Simulation summary

Crystal & System & Theory & Remark & Bader charge of Xe (ground state) [e] & Bader charge of Xe (with the core hole, counting its charge) [e] & Adsorbate's gain of Bader electrons with the core hole (which overstates the charge transfer) \\
\hline
(111) face of silicon in which each topmost atom carries one CH₃ & Xe atom (no bond to the surface) of reacted XeF2 (split into Xe (with no bond to the surface), CH3F (with CH3 from the slab, with no bond to the surface) and F (on Si)), coverage 0.87 per nm² & r2SCAN on r2SCAN+rVV10 geometries & other products may be lower & 0.01 & 0.97 & 0.05 \\